First-principles data

| Formula | Symmetry | Case | Method | Remark | Result |
|---|---|---|---|---|---|
| Ba₃Si₄P₆ | P2₁/m | point defect Ge_{P}, 2e site (0.1, 0.25, 0.41) | r2SCAN with HSE06 band edges | - | unpaired-electron count n_unp at a net charge of +1 0.00; unpaired-electron count n_unp at a net charge of 0 1; unpaired-electron count n_unp at a net charge of -1 0.00 |
| Y4TaN5 | I4 | (101) surface, ending in Y over N, Y, N and Ta | r²SCAN | - | work function φ 3.1 eV |
| Cr3PdN | P-4m2 | (100) surface, ending in CrPd over Cr2N and, on the other side, ending in Cr2N over CrPd | r²SCAN | - | avg. surface energy γs 1.69 J/m²; mean surface stress (fxx + fyy)/2 (tension positive) 1.9 N/m |
| GaSbS₃ | Pnma | - | r2SCAN+rVV10 | - | monolayer electron affinity χ 3.72 eV; monolayer thickness excluding van der Waals radii 4.69 Å; layer-to-layer distance in the crystal 6.51 Å; minimum interlayer atom–atom distance 3.51 Å |
| Mg₄Pd₃Au(011̄8) surface | R3̄m | outermost layer Mg₄Pd₃Au, subsurface Mg₄Pd₃Au | r²SCAN | - | E_surf 1.1 J/m² |
| tetragonal YOF | P4/nmm | S on F's site | r2SCAN with HSE06 band edges | - | ε(3+/2+) − Ev 0.12 eV; Ec − ε(3+/2+) 6.52 eV; ε(2+/1+) − Ev 0.84 eV; Ec − ε(2+/1+) 5.79 eV; ε(1+/1-) − Ev 2.03 eV; Ec − ε(1+/1-) 4.61 eV |
| CuInHfS4 | Imma | Sn on In's site, in the growth that favours it most | r2SCAN with HSE06 band edges | - | defect formation energy ΔHD,q (q = +1, EF = EV) -0.89 eV; defect formation energy ΔHD,q (q = 0, EF = EV) 0.39 eV; defect formation energy ΔHD,q (q = -1, EF = EV) 1.67 eV |
| CaGe(PO4)2 | C2/c | (100) surface, ending in half a plane of Ca over O, from the bulk band edges | HSE06 | - | electron affinity -0.5 eV |
| Y₀.₂₅Ca₀.₇₅TiO₃ | Pnma | substitutionally disordered alloy | r2SCAN+U | - | mixing enthalpy -4.2 meV atom⁻¹; interaction parameter of mixing Ω_mix -0.111 eV per shared site; total spin moment per atom 0.05 μB/atom; crystallographic density Dx 4.36 g/cc; relative volume of mixing ΔV_mix/V_Vegard 0.1 % |
| Ag₂NiGaF₇ weberite(011) surface | - | outermost layer F (out of 3 F), subsurface F, 2 F, AgNi₂Ga, 2 F, F, 3 F and F, from the bulk band edges | r2SCAN+U | - | electron affinity 5.5 eV |
| AgNb₃O₈ | Ibam | point defect Co_{Nb}, on the 8j site with fractional coordinates 0.24, 0.23, 0 | HSE06 | further charges may be stable | ε(0/1-) − Ev 0.13 eV; Ec − ε(0/1-) 2.91 eV; ε(1-/2-) − Ev 0.49 eV; Ec − ε(1-/2-) 2.55 eV; ε(2-/3-) − Ev 1.59 eV; Ec − ε(2-/3-) 1.45 eV |
| BaSnF₆(145̄0) surface | R3̄ | outermost layer F (out of BaSnF₂), subsurface a half-occupied layer of F, a half-occupied layer of F, BaSnF (out of BaSnF₂) and 2 F | r²SCAN | - | E_surf 0.3 J/m² |